First-principles data

| Formula | Space group | Case | Functional | Remark | Result |
|---|---|---|---|---|---|
| m-ZrO$_{2}$ | - | arsenic substitutional on zirconium (AsZr), growth conditions chosen to minimise the dopant's formation energy, chemical potentials of -0.79 eV (As) and -8.09 eV (Zr) referenced to the elements | r2SCAN with HSE06 band edges | not checked against measurements | formation energy with Fermi level at valence band top (charge +1) -0.99 eV; formation energy with Fermi level at valence band top (charge 0) 1.73 eV; formation energy with Fermi level at valence band top (charge -1) 3.65 eV; formation energy with Fermi level in mid gap 1.04 eV |
| In1 P1 | - | silver substitutional on indium (AgIn), growth conditions chosen to minimise the dopant's formation energy, chemical potentials of 0 eV (Ag) and -0.65 eV (In) referenced to the elements | r2SCAN+rVV10 with HSE06 band edges | not checked against measurements | formation energy with Fermi level at valence band top (charge -2) 3.38 eV |
| normal spinel MgAl$_{2}$O$_{4}$ | - | arsenic substitutional on oxygen (AsO), growth conditions chosen to minimise the dopant's formation energy, chemical potentials of -0.06 eV (As) and -4.78 eV (O) referenced to the elements | r2SCAN with HSE06 band edges | an unsure finite-size correction; not checked against measurements | formation energy with Fermi level at valence band top (charge +3) -3.04 eV |
| rhombohedral Ga1 In1 O4 Zn1 | R3m | interstitial magnesium (Mg$_{\mathrm{i}}$), under the most favourable growth conditions for the dopant, Δμ_Mg = -2.87 eV relative to the elemental phase | r2SCAN with HSE06 band edges | a lower state may be missing; not checked against measurements | formation energy with Fermi level at valence band top (charge +2) -3.13 eV; formation energy with Fermi level in mid gap -0.10 eV |
| zircon-type HfSiO$_{4}$ | - | interstitial aluminum (Al$_{\mathrm{i}}$), chemical potentials referenced to the elemental phases | HSE06 | a lower state may be missing; the guest may have taken a host atom's site; not checked against measurements | formation energy with Fermi level at valence band top (charge -1) 11.31 eV; formation energy with Fermi level at valence band top (charge -3) 24.51 eV |
| bromellite (BeO) | - | arsenic substitutional on oxygen (AsO), growth conditions chosen to minimise the dopant's formation energy, chemical potentials of -0.3 eV (As) and -5.85 eV (O) referenced to the elements | r2SCAN with HSE06 band edges | an unsure finite-size correction; not converged with the cell's size; not checked against measurements | formation energy with Fermi level at valence band top (charge +5) -6.13 eV |
| cubic CdS | F$\bar{4}$3m | tungsten substitutional on cadmium (WCd), growth conditions chosen to minimise the dopant's formation energy, chemical potentials of 0 eV (W) and -0.26 eV (Cd) referenced to the elements | r2SCAN with HSE06 band edges | an unsure finite-size correction; not checked against measurements | formation energy with Fermi level at valence band top (charge +4) -0.69 eV; formation energy with Fermi level at valence band top (charge +3) -0.59 eV |
| InAl7N8 | Cm | Co on In's site, an ordered alloy, with chemical potentials relative to the elements of -0.07 eV for Co and 0 eV for In | r2SCAN with HSE06 band edges | the defect may not keep this charge in a larger cell; not checked against measurements | formation energy with Fermi level at valence band top (charge +3) 0.15 eV |